DFT results

Calculations on bis(ethylcyclopentadienyl)ruthenium adsorbed on a full inhibitor layer of (dimethylamino)trimethylsilane (bound by SiMe3(NMe2) → SiC5H14N* + ½ H2; 1.9 per nm²), less one molecule per cell, on clean (110) facet of Cu (surface cell area 1.08 nm²) with transition-state theory on r2SCAN+rVV10 (remark: not checked against measurements; with estimated vibrations) yield a Arrhenius activation energy of molecular desorption (250 °C) of 1.50 eV, a log10 of the prefactor of molecular desorption in s⁻¹ (250 °C) of 17.7, a log10 of the rate constant of molecular desorption in s⁻¹ (150 °C) of -0.2, a log10 of the rate constant of molecular desorption in s⁻¹ (250 °C) of 3.2 and a log10 of the rate constant of molecular desorption in s⁻¹ (350 °C) of 5.5.
Calculations on Mo(CO)6 adsorbed on a full inhibitor layer of aniline (bound by aniline → C6H6N* + ½ H2; 4.5 per nm²), less one molecule per cell, on clean TiN (100) facet (surface cell area 1.78 nm²) with transition-state theory on rev-vdW-DF2//r2SCAN+rVV10 (remark: not checked against measurements; its electronic state is in doubt; with estimated vibrations) yield a Arrhenius activation energy of molecular desorption (250 °C) of 0.36 eV, a log10 of the rate constant of molecular desorption in s⁻¹ (150 °C) of 12.1 and a log10 of the rate constant of molecular desorption in s⁻¹ (250 °C) of 12.9.
With transition-state theory on r2SCAN+rVV10, we obtain for H2O adsorbed on a full inhibitor layer of butyl(dimethylamino)dimethylsilane (bound by SiMe2(nBu)(NMe2) → SiC8H20N* + ½ H2; 1.9 per nm²) on clean (0001) facet of Ru (surface cell area 1.57 nm²) (remark: this method missed its lab check on layers' densities and losses) a Arrhenius activation energy of molecular desorption (250 °C) of 0.34 eV, a log10 of the prefactor of molecular desorption in s⁻¹ (250 °C) of 15.7, a log10 of the rate constant of molecular desorption in s⁻¹ (150 °C) of 11.6, a log10 of the rate constant of molecular desorption in s⁻¹ (250 °C) of 12.4 and a log10 of the rate constant of molecular desorption in s⁻¹ (350 °C) of 12.9.
Calculations on TaCl5 adsorbed on a full inhibitor layer of aniline (bound by aniline → C6H6N* + ½ H2; 2.7 per nm²) on clean (110) facet of W (surface cell area 1.48 nm²) with transition-state theory on optB88-vdW//r2SCAN+rVV10 (remark: not checked against measurements; with estimated vibrations) yield a Arrhenius activation energy of molecular desorption (400 °C) of 1.09 eV, a log10 of the rate constant of molecular desorption in s⁻¹ (250 °C) of 7.3, a log10 of the rate constant of molecular desorption in s⁻¹ (400 °C) of 9.6 and a log10 of the rate constant of molecular desorption in s⁻¹ (550 °C) of 11.1.
Calculations on bis(1-dimethylamino-2-propoxo)copper adsorbed on non-crystalline SiO$_{2}$ with 4.1 surface OH groups per square nanometer (surface cell area 1.45 nm²) with transition-state theory on rev-vdW-DF2//r2SCAN+rVV10 (remark: not checked against measurements; one patch of a glass that a learned potential made; the slab has a lower form) yield a Arrhenius activation energy of molecular desorption (250 °C) of 1.88 eV, a log10 of the rate constant of molecular desorption in s⁻¹ (150 °C) of -2.4, a log10 of the rate constant of molecular desorption in s⁻¹ (250 °C) of 1.9, a log10 of the rate constant of molecular desorption in s⁻¹ (350 °C) of 4.8 and a log10 of the rate constant of molecular desorption in s⁻¹ (450 °C) of 6.9.
With transition-state theory on ωB97M-V//r2SCAN+rVV10, we obtain for H2O adsorbed on a full inhibitor layer of benzotriazole (bound by benzotriazole + OH* → C6H4N3* + H2O; 4.2 per nm²) on non-crystalline HfO$_{2}$ with 6.7 surface OH groups per square nanometer (surface cell area 1.19 nm²) (remark: r2SCAN+rVV10 missed its lab check on layers' densities and losses; one patch of a glass that a learned potential made) a Arrhenius activation energy of molecular desorption (250 °C) of 0.98 eV, a log10 of the rate constant of molecular desorption in s⁻¹ (150 °C) of 4.9, a log10 of the rate constant of molecular desorption in s⁻¹ (250 °C) of 7.2, a log10 of the rate constant of molecular desorption in s⁻¹ (350 °C) of 8.7 and a log10 of the rate constant of molecular desorption in s⁻¹ (450 °C) of 9.7.
Calculations on MoO2Cl2 adsorbed on a full inhibitor layer of octylphosphonic acid (bound by OctPO3H2 → PC8H18O3* + ½ H2; 5.9 per nm²), less one molecule per cell, on bare Mo(110) (1.54 nm² cell) with transition-state theory on rev-vdW-DF2//r2SCAN+rVV10 (remark: not checked against measurements; it binds more strongly between the inhibitors; the reference layer relaxed to a lower form; with estimated vibrations) yield a Arrhenius activation energy of molecular desorption (400 °C) of 0.61 eV, a log10 of the rate constant of molecular desorption in s⁻¹ (250 °C) of 10.5, a log10 of the rate constant of molecular desorption in s⁻¹ (400 °C) of 11.8 and a log10 of the rate constant of molecular desorption in s⁻¹ (550 °C) of 12.6.
Calculations on MoCl5 adsorbed on a full inhibitor layer of phenol (bound by phenol → C6H5O* + H*; 1.7 per nm²), less one molecule per cell, on amorphous Si$_{3}$N$_{4}$ with surface densities of 4.3 NH$_{2}$ and 4.3 NH per nm² (surface cell area 1.16 nm²) with transition-state theory on optB88-vdW//r2SCAN+rVV10 (remark: not checked against measurements; its electronic state is in doubt; one patch of a glass that a learned potential made; the slab has a lower form; with estimated vibrations) yield a Arrhenius activation energy of molecular desorption (400 °C) of 1.63 eV, a log10 of the rate constant of molecular desorption in s⁻¹ (250 °C) of 3.5, a log10 of the rate constant of molecular desorption in s⁻¹ (400 °C) of 7.0 and a log10 of the rate constant of molecular desorption in s⁻¹ (550 °C) of 9.3.
Calculations on tricarbonyl(trimethylenemethane)ruthenium adsorbed on clean TiC (100) facet (surface cell area 1.21 nm²) with transition-state theory on optB88-vdW//r2SCAN+rVV10 (remark: not checked against measurements; a lower, reacted state exists) yield a Arrhenius activation energy of molecular desorption (250 °C) of 1.40 eV, a log10 of the rate constant of molecular desorption in s⁻¹ (150 °C) of 3.6, a log10 of the rate constant of molecular desorption in s⁻¹ (250 °C) of 6.8, a log10 of the rate constant of molecular desorption in s⁻¹ (350 °C) of 8.9 and a log10 of the rate constant of molecular desorption in s⁻¹ (450 °C) of 10.5.
With transition-state theory on r2SCAN+rVV10, we obtain for H2O adsorbed on a full inhibitor layer of butylphosphonic acid (bound by BuPO3H2 + OH* → PC4H10O3* + H2O; 5.4 per nm²) on amorphous Al2O3 with 7.2 OH per nm² (1.11 nm² cell) (remark: this method missed its lab check on layers' densities and losses; one patch of a glass that a learned potential made; the reference surface relaxed to a lower form; the slab has a lower form) a Arrhenius activation energy of molecular desorption (250 °C) of 0.32 eV, a log10 of the rate constant of molecular desorption in s⁻¹ (150 °C) of 12.0 and a log10 of the rate constant of molecular desorption in s⁻¹ (250 °C) of 12.7.